Simulation summary

Ag/InAs (110) interface by r2SCAN with HSE06 band edges (remark: this method failed a lab check: a barrier's change between two contacts on one III–V crystal; this method failed a lab check: a barrier's change between two nitrides or other such compounds on Si or Ge) -> electron barrier -0.305 eV, hole barrier 0.555 eV
cubic Ge (111)/rhombohedral RbLuO2 (0001) stack by r2SCAN+rVV10 with HSE06 band edges -> valence offset (film less substrate) 0.871 eV, conduction offset (film less substrate) -3.63 eV
orthorhombic Li2PdO2 (001) grown on monoclinic ZrO2 (11-1) by r2SCAN+rVV10 -> work of separation 1.48 J/m², shortest distance across 1.86 Å, interface dipole -1.45 eV
trigonal Ti6O (10-11) grown on fcc Cu (110), lattice match 3 by r2SCAN+rVV10 -> work of separation 3.84 J/m², shortest distance across 2.42 Å, contact potential -1.02 eV
fcc Au (111) grown on orthorhombic PtSi (011) by r2SCAN+rVV10 -> work of separation 2.41 J/m², shortest distance across 2.37 Å, contact potential 0.0880 eV
B0.5Hf0.5O1.27N0.32 on GaN by dielectric-dependent PBE0 (remark: a learned potential made the glass) -> theoretical insulator gap 5.82 eV
fcc Pt (111) grown on thortveitite-type In2Si2O7 (010), lattice match 3 by r2SCAN+rVV10 -> shortest distance across 2.14 Å, interface dipole 0.935 eV
α-BaCu2S2 (101) grown on tetragonal Pr2O2Te (101) by r2SCAN+rVV10 -> work of separation 1.08 J/m², shortest distance across 2.58 Å, interface dipole 1.87 eV
orthorhombic ThS2 (100)/rock-salt MgO (100) stack by r2SCAN+rVV10 with HSE06 band edges -> valence offset (film less substrate) -0.412 eV, conduction offset (film less substrate) -5.46 eV
tetragonal PbTiO3 (210) grown on rhombohedral KLaS2 (10-14) by r2SCAN+rVV10 -> work of separation 1.18 J/m², shortest distance across 2.45 Å, interface dipole 0.241 eV
h-YInO3 (10-10) grown on cubic PbSe (100) by r2SCAN+rVV10 -> work of separation 1.23 J/m², shortest distance across 2.34 Å, interface dipole -0.811 eV
rhombohedral Al2O3 (11-23) grown on cubic RbI (100) by r2SCAN+rVV10 -> work of separation 0.775 J/m², shortest distance across 2.63 Å, interface dipole 0.784 eV
Hf2Ti (space group P63/mmc) by r2SCAN meta-GGA -> formation energy 0.01 eV/atom
cubic CoAl (111) contact to hexagonal CdS (10-10), lattice match 2 by r2SCAN+rVV10 with HSE06 band edges (remark: this method failed a lab check: a barrier's change between two metals on one substrate) -> electron barrier 0.0788 eV, hole barrier 2.11 eV
B2 VTc (111) grown on orthorhombic BiF3 (100) by r2SCAN+rVV10 (remark: this method failed a lab check: work of separation) -> work of separation 2.43 J/m²
V3Si on SiGe(001) by r2SCAN meta-GGA -> interface energy 1.06 J/m²
orthorhombic PtGe2 (101) grown on hexagonal Mg (0001), lattice match 3 by r2SCAN+rVV10 -> work of separation 2.03 J/m², shortest distance across 2.59 Å, contact potential 0.628 eV
tetragonal SrNb4O6 (001) grown on fcc Cu (111), lattice match 2 by r2SCAN+rVV10 -> work of separation 1.45 J/m², shortest distance across 3.00 Å, contact potential -2.71 eV
Fm-3m Pt(100) on Cmcm AgCuS(010) by r2SCAN+rVV10 (remark: this method failed a lab check: work of separation) -> work of separation 2.69 J/m²
cubic Rb2S (111) grown on trigonal SiO2 (10-10) by r2SCAN+rVV10 -> shortest distance across 2.14 Å
cubic InP (100) grown on tetragonal BaWO4 (001) by r2SCAN+rVV10 -> work of separation 0.797 J/m², shortest distance across 2.37 Å, interface dipole 0.992 eV
TaC (100)/ML GeSe contact by r2SCAN+rVV10 -> unrelaxed work of separation 0.873 J/m², spacing 2.94 Å, work function of the contact 3.65 eV, change of vacuum level on adding the sheet 0.207 eV
P42/nmc Zn3P2(001) on P-4m2 InGaAs2(001) [zincblende (100)] by r2SCAN+rVV10 with HSE06 band edges -> valence offset (film less substrate) 0.212 eV, conduction offset (film less substrate) 0.824 eV
I41/amd YPO4(110) on Pm-3m BaSnO3(100) by r2SCAN+rVV10 with HSE06 band edges -> valence offset (film less substrate) -1.13 eV, conduction offset (film less substrate) 4.16 eV